Simulation summary

Y<sub>4</sub>N<sub>3</sub> (R-3m) by r2SCAN+rVV10 => bulk modulus 117 GPa
SrMn<sub>2</sub>F<sub>6</sub> (P-31m) by hybrid DFT (HSE06) => theoretical least direct gap 4.84 eV, density 3.73 g/cm³, energy above competing phases 23 meV/atom
ordered GaSe<sub>0.25</sub>S<sub>0.75</sub> (P6<sub>3</sub>/mmc) by hybrid DFT (HSE06) => theoretical band gap 2.77 eV
NiPt5GaAl (P4/mmm) by DFT (r2SCAN) => bulk modulus 234 GPa
LaAc<sub>3</sub>O<sub>6</sub> (02-21) (P-3m1) by DD-RSH-CAM, as a correction to r2SCAN => ionisation energy by DD-RSH-CAM 6.18 eV, electron affinity by DD-RSH-CAM -0.03 eV
La4ScAu2Bi (I4/mcm) by r2SCAN+rVV10 (remark: the magnetic order is undecided) => largest atomic moment 0.08 μB, magnetisation 0.05 T, size of the spin polarisation at Fermi level 32 %
MgScInS<sub>4</sub> (Imma) by r2SCAN+rVV10 => formation energy -1.55 eV/atom
Ba3ScRuAsO4 (P4/nmm) by r2SCAN+rVV10 => shear modulus 21 GPa, Young's modulus 58 GPa
NiRuP (P-62m) by DFT (r2SCAN) => density 9.07 g/cm³, energy above competing phases 90 meV/atom, cohesive energy 5.28 eV/atom, states at Fermi level 0.58 per eV per atom
rhombohedral Sb2Se3 (R-3m), interstitial H by the study of a defect (r2SCAN+rVV10, against HSE06's band edges) => defect's formation energy in mid-gap, under the growth that favours it 1.34 eV
ordered HfGe<sub>0.125</sub>Si<sub>0.875</sub> (Pm) by DFT (r2SCAN) => shear modulus 99 GPa, Young's modulus 245 GPa
Ti<sub>4</sub>Au<sub>2</sub>C<sub>2</sub>N (P-3m1) by DFT (r2SCAN) => bulk modulus 195 GPa
CsPd<sub>2</sub>Te<sub>3</sub> (R-3m) by r2SCAN+rVV10 => theoretical band gap 0.41 eV
Ag<sub>3</sub>PaO<sub>4</sub> (C2/m) by hybrid DFT (HSE06) => theoretical band gap 1.89 eV
Ba<sub>2</sub>WP<sub>3</sub> (C2/m) by hybrid DFT (HSE06) => theoretical band gap 0.49 eV
KPtGa6 (P4/mmm) by r2SCAN+rVV10 => density 6.96 g/cm³, energy above competing phases 10 meV/atom, cohesive energy 3.51 eV/atom, states at Fermi level 0.27 per eV per atom